Calculated properties

F6ReSr (R-3, no. 148) was studied in r2SCAN+rVV10 (remark: doubtful: it includes the strain energy of another functional's geometry), where its E_form equals -3.02 eV/atom.
Within PET-MAD-S 1.6 (machine-learned potential), MoNb2Pd (P4/mmm, no. 123) is found to have an E_form of -0.20 eV/atom.
Within DFT (r2SCAN), AlAsCdO (Pca2_1, no. 29) is found to have an E_form of -1.10 eV/atom.
Within PET-OMat-S (machine-learned potential), SnZr5 (Cmmm, no. 65) is found to have an E_form of -0.24 eV/atom.
Within r2SCAN+D3(BJ)-ATM, wolframite indium tantalate (P2/c, no. 13) is found to have an E_form of -2.65 eV/atom.
Within BEEF-vdW, La2PdIrMg4 (Amm2) is found to have an E_form of -0.51 eV/atom.
Within DFT (r2SCAN), Cu2ZnCdV2O8 (C2/m) is found to have an E_form of -1.82 eV/atom.
CoIrSi2Sr (I-4m2, no. 119) was studied in LAK, where its E_form equals -0.61 eV/atom.
Within DFT (r2SCAN), Ag2FePbS4 (Fmm2, no. 42) is found to have an E_form of -0.34 eV/atom.
Within DFT (PBEsol), MgSc2Se4 (R3m, no. 160) is found to have an E_form of -1.41 eV/atom.
Within RPA@r2SCAN, BBaKO3 (C2/m, no. 12) is found to have an E_form of -2.73 eV/atom.
As2BeCs2K2 (R-3m, no. 166) was studied in LDA+SOC, where its E_form equals -0.43 eV/atom.
Within DFT (r2SCAN), SiC3O8 (C2) is found to have an E_form of -1.41 eV/atom.
BaLaPt2Zn2 (P-3m1, no. 164) was studied in BLYP, where its E_form equals -0.99 eV/atom.
Within hybrid DFT (HSE06), Al5As4Ga2Sb3 (R3m, no. 160) is found to have an E_form of -0.42 eV/atom.
Within PET-MAD-S 1.6 (machine-learned potential), LiNSr (P4_2/mmc, no. 131) is found to have an E_form of -0.65 eV/atom.
Within DFT (PBEsol), Ag2GeHgSe2Te2 (Fmm2, no. 42) is found to have an E_form of -0.10 eV/atom.
Within vdW-DF-cx, Ag3Ir (Pm-3m, no. 221) is found to have an E_form of 0.43 eV/atom.
BeMg3S4 (I-42m, no. 121) was studied in vdW-DF3-opt1 (remark: doubtful: it includes the strain energy of another functional's geometry), where its E_form equals -1.46 eV/atom.
Within DFT (PBEsol), MgZn7O8 (P3m1) is found to have an E_form of -1.62 eV/atom.
In4N5Y (I-4m2, no. 119) was studied in r2SCAN+rVV10, where its E_form equals -0.44 eV/atom.
AgCaCdLa (P4mm, no. 99) was studied in BEEF-vdW, where its E_form equals -0.33 eV/atom.
MoSe4Zn (P2/c, no. 13) was studied in OFR2, where its E_form equals -0.28 eV/atom.
La2MnO4 (I4/mmm) was studied in DFT-LDA (remark: not the ground state; doubtful: it includes the strain energy of another functional's geometry), where its E_form equals -3.04 eV/atom.
Within DFT (PBEsol), Sr2GaNbO6 (I4/m) is found to have an E_form of -2.80 eV/atom.
MgN2Th (Pmmn, no. 59) was studied in rVV10+SOC, where its E_form equals -1.33 eV/atom.
Within hybrid DFT (HSE06), CrV4 (R-3m, no. 166) is found to have an E_form of 0.15 eV/atom.
Hf3InN (Cmcm) was studied in DFT (r2SCAN), where its E_form equals -0.96 eV/atom.
MgO4SiZn (Imma, no. 74) was studied in DFT (r2SCAN), where its E_form equals -2.55 eV/atom.
Within DFT (PBEsol), Sr2HfS4 (Pbam) is found to have an E_form of -1.95 eV/atom.
Hg4SeTe3 (Pm) was studied in PET-OMat-S (machine-learned potential), where its E_form equals -0.16 eV/atom.
Within DFT-LDA, RuTa2W (Fm-3m, no. 225) is found to have an E_form of -0.28 eV/atom.